{"compound": "rhombohedral Cd₅S₃Se₂", "space_group": "No. 160", "method": "LDA", "electron band mass [m0]": 0.09}
{"compound": "Zr3Sn3N8", "space_group": "R-3m", "method": "LDA (VWN)", "electron band mass [m0]": 0.52}